Y<sub>2</sub>NiN<sub>2</sub> (space group I4/mmm), (001) surface plane, 11.9 Å thick layer / r²SCAN / mean nearest-neighbour (NN) spacing: 2.088 angstrom / slab thickness between the outermost nuclei: 9.834 angstrom / shortest interatomic distance: 1.897 angstrom
VPt<sub>2</sub>SSe<sub>5</sub>, neutral Pt vacancy (next to 6 Se) in a sheet, 27 atoms per supercell, pure elements as reference / PBEsol / defect formation enthalpy ΔH<sub>f</sub>: 2.08 eV
Ca3Pd9B2Ge (space group P-3), Sc substituting for Ca (12-fold site), 1 in 9 / r²SCAN+SOC / D(E) averaged from about 0.4 eV below to about 0.4 eV above E<sub>F</sub>: 0.324 states/eV per atom
Li<sub>2</sub>ZrO<sub>3</sub> (space group Cmmm), (010) surface plane, 4.7 Å thick layer / HSE06 / ionization energy: 6.81 eV
MgGeO<sub>3</sub> (space group R3) / r²SCAN / lattice parameter a: 13.08 angstrom / lattice parameter c: 13.76 angstrom
SrAlGaS4 (space group I222) / r²SCAN / Debye temperature Θ<sub>D</sub> from the average sound velocity: 326.8 K
Co<sub>2</sub>CuSn<sub>4</sub> (space group R-3m), (10-11) surface plane, 3.5 Å thick layer / PBEsol / surface energy per unit area: 1.01 J m-2
CaPt2B2C (space group I4/mmm) / optB88-vdW / D(E) averaged from about 0.4 eV below to about 0.4 eV above E<sub>F</sub>: 0.174 states/eV per atom
Sn2SSe3 (space group Cm) / rVV10 / V/N: 26.2 Å³/atom
Sr2Pt4Ga3Sn (space group P-4m2), neutral Sn interstitial, 30-atom cell / HSE06 (remark: doubtful: a label or description may not fit the structure that was computed) / D(E) averaged from about 0.4 eV below to about 0.4 eV above E<sub>F</sub>: 0.352 states/eV per atom
Co<sub>2</sub>Pt<sub>5</sub>Ni<sub>5</sub> (space group C2/m), neutral Co vacancy, 36-atom simulation cell / PBEsol+DMFT / largest persistent d-electron local moment in the paramagnet: 1.535 μB / instantaneous d-shell moment (maximum over sites): 1.889 μB
Ba<sub>2</sub>GeO<sub>2</sub>Te<sub>2</sub> (space group P2<sub>1</sub>/m), (010) surface plane, 15.9 Å thick layer / PBEsol / mean nearest-neighbour (NN) spacing: 2.243 angstrom / slab thickness between the outermost nuclei: 14.29 angstrom / shortest interatomic distance: 1.784 angstrom
Sb<sub>2</sub>SeTe<sub>2</sub> (space group P-1), atomically thin sheet, thickness of 2 layers / HSE06+D3 / cleavage energy: 0.26 J m-2
Ba2MgAl2As4 (space group C2/m), neutral As vacancy (3-fold site), 36-atom cell, from the pure elements / r²SCAN / defect formation enthalpy ΔH<sub>f</sub>: 3.49 eV
IrRhZnSn (space group F-43m), (110) surface plane, 11.0 Å thick layer / r²SCAN / mean nearest-neighbour (NN) spacing: 2.635 angstrom / slab thickness between the outermost nuclei: 9.230 angstrom / shortest interatomic distance: 2.552 angstrom
Hf2Zr2Al3 (space group Cmmm), neutral C interstitial, 28-atom cell, from the pure elements / LAK (remark: doubtful: it includes the strain energy of another functional's geometry) / defect formation enthalpy ΔH<sub>f</sub>: 1.65 eV
PtAgBi<sub>2</sub>O<sub>6</sub> (space group R3), neutral H in an interstitial position, 30 atoms per supercell, pure elements as reference / r²SCAN (remark: doubtful: it includes the strain energy of another functional's geometry) / defect formation enthalpy ΔH<sub>f</sub>: -1.07 eV
BaSrZn<sub>2</sub> (space group R3m), neutral Ba antisite on the Sr site, 28-atom simulation cell / HSE12s / D(E) averaged from about 0.4 eV below to about 0.4 eV above E<sub>F</sub>: 0.875 states/eV per atom
Mo<sub>2</sub>C (space group Pnnm), (010) surface plane, 13.0 Å thick layer / HISS+SOC (remark: doubtful: it includes the strain energy of another functional's geometry) / surface energy per unit area: 3.37 J m-2
Co2HfSi2 (space group I4/mmm), Li substituting for Hf, 1 in 5 / LDA / D(E) averaged from about 0.4 eV below to about 0.4 eV above E<sub>F</sub>: 0.527 states/eV per atom
Pd5Au4Ag2 (space group P-1), (100) surface, 9.5 Å film / PBEsol / surface energy per unit area: 1.74 J m-2
Mg<sub>2</sub>SnSiN<sub>4</sub> (space group P222<sub>1</sub>), neutral N vacancy (next to 1 Si), 32 atoms per supercell, pure elements as reference / PBEsol / defect formation enthalpy ΔH<sub>f</sub>: 3.17 eV
VWTa2S8 (space group #187), Br substitutional on S (Br_S) (site 4 of 4), on 1 of 24 sublattice sites / r²SCAN+D3(BJ) (remark: doubtful) / net μ<sub>spin</sub> per cell: 4.808 μB
KSrBrI<sub>2</sub> (space group Cmcm), S incorporated on the Br sublattice, doped with 25% sulfur / r²SCAN+rVV10 / net μ<sub>spin</sub> per cell: 1 μB / largest local magnetic moment (spin contribution): 0.781 μB
Y2PdCuAl4 (space group Amm2), Zn substituting for Al (12-fold site), 1 in 16 / r²SCAN / substitution energy: 0.37 eV
Ba<sub>2</sub>Se<sub>3</sub> (space group P-1), (010) surface plane, 19.6 Å thick layer / TASK / ionization energy: 3.34 eV
Mg<sub>3</sub>Al<sub>13</sub> (space group Amm2), Mn incorporated on the Mg sublattice (next to 10 Al and 2 Mg), 1 out of 6 / mBEEF / D(E) averaged from about 0.4 eV below to about 0.4 eV above E<sub>F</sub>: 0.356 states/eV per atom / spin polarisation near the Fermi level: -1.74 % / net μ<sub>spin</sub> per cell: 3.557 μB / largest local magnetic moment (spin contribution): 3.640 μB
SrIrIn<sub>2</sub> (space group Cmcm), (001) surface plane, 4.0 Å thick layer / PBEsol / D(E) averaged from about 0.2 eV below to about 0.2 eV above E<sub>F</sub>: 0.788 states/eV per atom
ZrNiGe (space group P4/nmm), Bi incorporated on the Ge sublattice, 1 out of 8 / r²SCAN / substitution energy: 1.74 eV
Fe<sub>2</sub>Co<sub>3</sub>Ni<sub>2</sub>, (100)-cut slab, thickness t ≈ 8 Å (ordered-cell indices) / LDA / electron work function: 4.57 eV
TaNbTe<sub>8</sub> (space group P422) / r²SCAN / enthalpy of formation: -0.32 eV/atom
SrPd<sub>3</sub>Au<sub>2</sub> (space group P6/mmm), neutral Au vacancy, 36-atom simulation cell / r²SCAN / average outward breathing displacement of the defect's nearest neighbours: -0.048 angstrom / maximum displacement of a host atom from its unrelaxed position: 0.149 angstrom